| crystal | case | method | remark | ¹¹⁵In quadrupole coupling C_Q (eQV_zz/h) [MHz] | electric field gradient asymmetry parameter |
|---|---|---|---|---|---|
| amorphous-phase InGaZnO4 | In atom (with a share of the trapped electrons; neighbours O at 2.08, 2.21, 2.29 and 2.58 Å; nearest metal Ga at 2.59 Å; 3.55 Å from the defect) at interstitial H (charge -1; as a hydroxyl; nearest metals Zn at 2.4 Å, Zn at 2.5 Å, Ga at 2.5 Å, Ga at 2.5 Å and In at 2.8 Å) | DFT-r2SCAN | such values missed their lab check, which had only other elements; a learned potential made the glass; metals trap two of the electrons, and in HSE06 such forms are almost never as stable as charge +1 | -476 | 0.60 |